LDA run on BeTi (Pm-3m), neutral Ti-on-Be antisite, 64-atom cell, Be-rich (remark: doubtful: it includes the strain energy of another functional's geometry) finished: ΔEf = 1.5 eV
HSE06 run on Ba2AuP (R3m), (11-20) surface, 6.8 Å film finished: calculated E_gap = 1.2 eV